Simulation summary

Calculations on interstitial indium near the interface between amorphous Al2O3 and the underlying amorphous InGaZn4O7 (4.5 Å into the amorphous Al2O3 from interface 2, bonded to 6 O at charge +3, bonded to 1 Al + 1 O at charge +1) with DFT-HSE06 (remark: one site in one model; one charge is only metastable; this method missed its lab check) yield an ε(+3/+2) − E_VBM, a-InGaZn4O7 of 3.66 eV, a trap depth below the conduction band of amorphous InGaZn4O7, +3/+2 transition of -1.19 eV, an ε(+3/+2) − E_VBM, a-Al2O3 of 3.51 eV, a trap depth below the conduction band of amorphous Al2O3, +3/+2 transition of 1.93 eV, an ε(+3/+1) − E_VBM, a-InGaZn4O7 of 3.12 eV and a trap depth below the conduction band of amorphous InGaZn4O7, +3/+1 transition of -0.65 eV. Calculations on near-interface La_Hf in an a-HfO2/a-InGaZn4O7 stack (0.8 Å from interface 1 in a-HfO2, coordinated by 5 O) with DFT-r2SCAN (remark: one site in one model; a metastable level in HSE06; the same calculation in HSE06 missed its lab check) yield an ε(0/-1) − E_VBM, a-InGaZn4O7 of 0.44 eV.